crystal & space group & system & theory & remark & result \\
\hline
monoclinic InNZr₄ & No. 10 & neutral zirconium-site vacancy (V_{Zr}) (site 3 of 5), 24-atom supercell, referenced to the pure elements & r²SCAN+rVV10 & doubtful: it includes the strain energy of another functional's geometry & defect formation energy 2.20 eV \\
tetragonal BiLa₂O₂ & No. 139 & fluorine at the oxygen position (F_{O}), 1 in every 10 substituted & DFT-PBEsol & - & electronic density of states near the Fermi level (within about 0.4 eV) 0.180 states/eV per atom \\
rhombohedral Br₄FeMn & No. 166 & - & rVV10 & - & electronic density of states near the Fermi level (within about 0.4 eV) 0.451 states/eV per atom; DOS spin polarization near EF -90.16 %; largest atomic spin magnetic moment 4.512 Bohr magnetons \\
A15 IrV₃ & No. 223 & nickel at the iridium position (Ni_{Ir}), 1 in every 8 substituted & DFT (r2SCAN) & - & unit-cell parameter a 4.743 Å; doped-site bond distance d_avg, averaged over the 12 nearest neighbours 2.635 Å; volumetric strain based on volume per atom -0.795 % \\
orthorhombic AsRhV & No. 62 & (100) surface plane, film thickness 6.0 Å & DFT-PBEsol & - & work function 4.44 eV \\
tetragonal Ga₃Ti₅ & No. 140 & (101) surface plane, film thickness 8.9 Å & DFT-PBEsol & - & specific surface energy 2.03 J m⁻² \\
orthorhombic Al₅Cu & No. 47 & (110) surface plane, film thickness 11.2 Å & rev-vdW-DF2 & - & work function 4.32 eV \\
cubic Cl₆K₂NaU & No. 225 & - & hybrid DFT (HSE06) & - & theoretical electronic band gap 2.12 eV \\
cubic PtTi₃ & No. 223 & beryllium at the platinum position (Be_{Pt}), 1 in every 8 substituted & DFT-PBEsol & - & electronic density of states near the Fermi level (within about 0.4 eV) 1.204 states/eV per atom \\
InSb3S6 & P21/m & sheet, 2 layers & rVV10 & doubtful: the cells may differ in a second way, such as a distortion that only some of them made, so their differences needn't come from the stated change & ionization potential 5.42 eV \\
orthorhombic BaCa₂Sn & No. 63 & (001) surface plane, film thickness 9.0 Å & r²SCAN+SOC & doubtful: it includes the strain energy of another functional's geometry & specific surface energy 0.62 J m⁻² \\
monoclinic Mg₂S₃Se₃Zn₄ & No. 6 & bromine at the selenium position (Br_{Se}) (site 3 of 3), 1 in every 6 substituted & optB88-vdW & - & substitution energy E_sub 1.14 eV \\
HfZr4CN4 & Imm2 & - & HSE03 & - & electronic density of states near the Fermi level (within about 0.2 eV) 0.284 states/eV per atom \\
tetragonal Al₂CrCu & No. 123 & iron at the chromium position (Fe_{Cr}), 1 in every 8 substituted & DFT (r2SCAN) & doubtful & substitution energy E_sub -0.35 eV \\
rhombohedral P₂YZr & No. 166 & (101̄0) surface plane, film thickness 8.8 Å & hybrid DFT (HSE06) & - & theoretical electronic band gap 0.00 eV \\
beta-Cl₃CrRb & - & (100) surface plane, film thickness 12.0 Å & DFT-PBEsol & not the ground state & ionization potential 3.24 eV \\